W at the Ir(111)/TiN(001) coincidence interface, minimum-energy site, areal solute density 1/1.02 nm⁻², commensurate 16:11 surface cells, θ = 4.3°, ε(TiN) = 3.6%, 0.3% by DFT-r2SCAN (remark: an idealized interface, with no sites tried inside the TiN) → shortest W-Ir distance from the solute 2.63 Å, QTAIM charge of the W solute 1.38 e, magnetic moment of the W solute (Hirshfeld) 0.00 Bohr magnetons, V_Vor(W solute) 14.4 Å^3
baddeleyite (zirconium oxide), (Al_Zr + N_O) complex, charge -1, spin 1/2, on the O site with 3 Zr at a mean 2.09 Å, about C1 symmetry, nucleus: Zr with 6 O at 2.05 to 2.31 Å and 1 N at 2.22 Å, 2.22 Å from the atom with the most spin by DFT-HSE06 (remark: this charge is never the stable one; the isotropic part lacks core polarization) → Zr-91 spin-dipolar hyperfine constant A_dip (A∥ = A_iso + 2A_dip) -0.61 MHz
non-crystalline In–Ga–Zn oxide with [In]:[Ga]:[Zn] = 2:1:2, O atom (bonded to 1 Ga and 2 Zn at 1.83 to 2.00 Å), quenched, defect-free, sample ID 5 by DFT-r2SCAN (remark: such values missed their lab check; a learned potential made the glass) → ¹⁷O quadrupole coupling constant (C_Q) 2.19 MHz, ηQ 0.51
wurtzite aluminium nitride, (Be_Al + Si_Al) complex, lowest-energy structure taken separately for each charge by DD-r2SCAN (remark: not checked against measurements) → P_min (q = 0), lowest principal value of the elastic dipole tensor Pij (P > 0 for expansion) -11.3 eV, middle principal value of the elastic dipole tensor Pij at q = 0 (positive = expands the crystal) -10.3 eV, P1 in the 0 charge state (elastic dipole principal values ordered P1 ≥ P2 ≥ P3, positive for dilatation of the crystal) -9.3 eV
the transition state of the gas-phase silylation Ni(Me-amd)2 + Si2H6 → Ni(Me-amd)(SiH3) + SiH3N(C(CH3)(NCH3))(CH3), singlet path, step 1 of 2; Me-amd: N,N'-dimethylacetamidinate by ωB97X-D3(BJ) (remark: spin-contaminated) → separation of the silicon and nitrogen atoms between which the reaction forms a bond 2.63 Å, MBO of the Si–N bond that forms in the reaction 0.09
reaction Zr(CH3NCH2)* → Zr* + CH3NCH2* on Al-terminated D023-ZrAl3(110) by r2SCAN+rVV10//rev-vdW-DF2 (remark: the same calculation in rev-vdW-DF2 missed its lab check) → activation energy (Ea) relative to the adsorbed reactant state 1.34 eV
Si dangling-bond site backed by three N and substituted with As, near the interface of Si3N4 on the polar orientations of GaN, 1.0 Å into amorphous Si3N4 from interface 2 (N face, (000-1), of GaN) by DFT-HSE06 (remark: one site in one model; this method missed its lab check) → Fermi-contact term A_iso for N-14, atom of highest spin density, q = +1 25.5 MHz
6-layer WSe2 with AbA BcB CaC AbA BcB AbA stacking, registry given bottom first, anions in caps by HSE06 on r2SCAN+rVV10 geometries (remark: not checked against measurements) → atom-averaged electrostatic potential of layer 2 minus that of layer 1 (counting from the bottom) -37.1 mV, atom-averaged electrostatic potential of layer 3 minus that of layer 2 (counting from the bottom) -45.9 mV, atom-averaged electrostatic potential of layer 4 minus that of layer 3 (counting from the bottom) -46.1 mV, atom-averaged electrostatic potential of layer 5 minus that of layer 4 (counting from the bottom) -45.2 mV, atom-averaged electrostatic potential of layer 6 minus that of layer 5 (counting from the bottom) 36.0 mV